Calculated properties

- Sc-substituted wurtzite AlN (41.7% cation-site substitution), (0001) film at +3% biaxial strain, one quasi-random Al28Sc20N48 cell, lowest unconstrained path found for polarization reversal in 48 formula units: HSE06 on r2SCAN+rVV10 geometries calculated band gap (at the transition state) 2.80 eV
- LaScO3 (perovskite), (001) film at +1% biaxial strain, space group P21/m: HSE06 on r2SCAN+rVV10 geometries (remark: not checked against measurements) calculated band gap 5.85 eV
- polar orthorhombic (Pca21) ZrO2 with Ti on 6.25% of the cation sites, (111) film at -3% biaxial strain, one quasi-random Zr30Ti2O64 cell, uniform polarization reversal with oxygen crossing the cation planes, through Pbcm: HSE06 on r2SCAN+rVV10 geometries calculated band gap (at the transition state) 4.86 eV
- polar orthorhombic (Pca21) ZrO2 with Y on 6.25% of the cation sites, Ga on 6.25% of the cation sites and compensating vacancies on 3.12% of the O sites, stress-free, one quasi-random Zr28Y2Ga2O62 cell, uniform polarization reversal with oxygen crossing the cation planes, through Pbcm: HSE06 on r2SCAN+rVV10 geometries calculated band gap (at the transition state) 4.74 eV
- rock salt AlN, stress-free: HSE06 on r2SCAN+rVV10 geometries (remark: this method missed its lab check) calculated band gap 6.11 eV
- 4-layer stack of BN in Ab Bc Cb Bc stacking, sites lettered from the bottom, anions in capitals: optB86b-vdW (remark: not checked against measurements) calculated band gap 4.12 eV
- tetragonal (P42/nmc) Hf0.5Zr0.5O2 doped with 6.25 at.% Ge (cation basis), clamped to the polar phase's (001) plane at +1% biaxial strain, in its own lowest orientation, one quasi-random Hf15Zr15Ge2O64 cell: HSE06 on r2SCAN+rVV10 geometries (remark: not checked against measurements; the tetragonal cell is distorted, and is tetragonal only on average) calculated band gap (counting any defect levels) 5.96 eV
- rs-Al0.67Sc0.33N doped with 6.25 cat.% Be and compensated by V_N on 2.08% of the N sites, stress-free, one quasi-random Al29Sc16Be3N47 cell: r2SCAN+rVV10 (remark: the same calculation in HSE06 missed its lab check) calculated band gap (counting any defect levels) 1.75 eV
- layered hexagonal (held flat) GaN with Mg on 8.33% of the cation sites and Hf on 8.33% of the cation sites, stress-free, one quasi-random Ga40Mg4Hf4N48 cell: r2SCAN (remark: the same calculation in HSE06 missed its lab check) calculated band gap (counting any defect levels) 1.75 eV
- perovskite SrTiO3 with 1 Ga for Ti and 1 Ta for Ti in 8 formula units, lowest arrangement found, stress-free, space group R3: HSE06 on r2SCAN+rVV10 geometries (remark: not checked against measurements) calculated band gap 3.49 eV
- polar orthorhombic (Pca21) ZrO2 with Sr on 3.12% of the cation sites and compensating vacancies on 1.56% of the O sites, (001) film at +1% biaxial strain, one quasi-random Zr31SrO63 cell: PBEsol (remark: not checked against measurements) calculated band gap (counting any defect levels) 3.49 eV
- monoclinic HfO2 (P21/c) alloyed with Y and Nb at 6.25% and 6.25% of the metal sites, respectively, stress-free, one quasi-random Hf28Y2Nb2O64 cell: HSE06 on r2SCAN+rVV10 geometries (remark: not checked against measurements) calculated band gap (counting any defect levels) 4.56 eV